Calculated properties

| Crystal | Space group | System | Functional | Remark | Result |
|---|---|---|---|---|---|
| trigonal MoWSeTe3 | P3m1 | Br on the Te site (BrTe) (site 1 of 3), 1 in 12 | rev-vdW-DF2 | doubtful | substitution energy 0.0 eV |
| trigonal Cd2SSe | P3m1 | (11-20)-oriented surface, 8.6 Å film | revTPSS | doubtful: it includes the strain energy of another functional's geometry | surface energy 0.3 J/m² |
| anti-Th3P4-type La4Sb3 | - | Bi on the Sb site (BiSb), 1 in 12 | DFT-PBEsol | - | substitution energy 0.5 eV |
| rhombohedral Ti3WC4 | R-3m | neutral C interstitial (C(i)), 32-atom cell | DFT-r2SCAN | - | largest shift of a host atom 0.479 Å |
| Ni2AlAs | Pmn21 | (100) surface, 3.5 Å film | DFT-PBE | - | surface energy 1.3 J/m² |
| rhombohedral Zn4MgO5 | R3m | Ga on the Zn site (GaZn) (site 3 of 4), 1 in 12 | DFT-PBE | - | lattice constant a 3.276 Å; lattice constant c 39.98 Å; mean distance from the doped site to its 4 nearest neighbours 1.910 Å; change in volume per atom 0.766 % |
| triclinic Ge2SiCN4O2 | P1 | - | DFT-r2SCAN | doubtful: it includes the strain energy of another functional's geometry | energy of mixing from GeSiN2O and GeCN2O in the Cc structure 27.95 meV/atom |
| orthorhombic Ta2AsP | Imm2 | Se on the P site (SeP), 20% Se | revTPSS | doubtful: the average over energy may be far from the value at the Fermi level itself, and can even change the other way | density of states within about 0.4 eV of the Fermi level 0.240 states/eV per atom |
| CoNi3 | P63/mmc | (0001) surface, 6.0 Å film | DFT (LDA) | doubtful: it includes the strain energy of another functional's geometry | surface energy 2.8 J/m² |
| orthorhombic GaLi2 | Cmcm | - | LAK | - | density of states within about 0.4 eV of the Fermi level 0.228 states/eV per atom |
| trigonal Al5BN4P2 | P3m1 | As on the P site (AsP) (3-fold site), 1 in 8 | DFT (LDA) | - | lattice constant a 3.176 Å; lattice constant c 16.27 Å; mean distance from the doped site to its 3 nearest neighbours 2.062 Å; change in volume per atom 0.883 % |
| CsBe2BO3F2 | R32 | Ge substituting for B, 1 in 4 | DFT-PBEsol | - | net spin moment of the cell 1 μB; largest spin moment on one atom 0.308 μB |